Simulation summary

PBEsol on rescaled r2SCAN geometries predicts that B hopping between interstitial positions in ZrC [Fm-3m] (remark: not checked against measurements) has an activation barrier for 3D migration neglecting zero-point vibrational energy of 0.64 eV and an activation energy for three-dimensional migration including r2SCAN zero-point energy of 0.65 eV.

RPBE on rescaled r2SCAN geometries predicts that B hopping between interstitial positions in WC [P-6m2] (via a kick-out step in which B replaces a lattice C atom) (remark: not checked against measurements; a lower path may have been missed) has an activation barrier for 3D migration neglecting zero-point vibrational energy of 5.21 eV and an activation energy for three-dimensional migration including r2SCAN zero-point energy of 5.19 eV.

r²SCAN predicts that H hopping between interstitial positions in Ti5Si3 [P63/mcm] (remark: not checked against measurements) has an activation barrier for 3D migration neglecting zero-point vibrational energy of 1.50 eV and an activation barrier for 3D migration including zero-point vibrational energy of 1.54 eV.

RPBE on rescaled r2SCAN geometries predicts that C hopping between interstitial positions in Zr [P63/mmc] (remark: the same calculation in r2SCAN missed its lab check on diffusivities) has an activation barrier for 3D migration neglecting zero-point vibrational energy of 2.28 eV and an activation energy for three-dimensional migration including r2SCAN zero-point energy of 2.24 eV.